rutile NiF2 (P42/mnm) was studied in r2SCAN+U, where its total magnetic moment per atom equals 0.00 μB/atom.
Within DFT-r2SCAN, Rh7Ag2In8 (I4/mmm, #139) is found to have a total magnetic moment per atom of 0.00 μB/atom.
Within DFT-HSE06, TlPdSe2 (R-3m) is found to have a total magnetic moment per atom of 0.00 μB/atom.
Within r2SCAN+U, Ca3WO6 (tricalcium tungstate) (R3, #146) is found to have a total magnetic moment per atom of 0.00 μB/atom.
Within optB86b-vdW, HfS2 (hafnium disulphide) (P6_3/mmc, #194) is found to have a total magnetic moment per atom of 0.00 μB/atom.
Within r2SCAN+U, NiB4O7 (Ama2) is found to have a total magnetic moment per atom of 0.00 μB/atom.
Within r2SCAN+rVV10, CdZn3Se4 (P2_1, #4) is found to have a total magnetic moment per atom of 0.00 μB/atom.
Within DFT-r2SCAN, layered hexagonal MgMoN2 is found to have a total magnetic moment per atom of 0.00 μB/atom.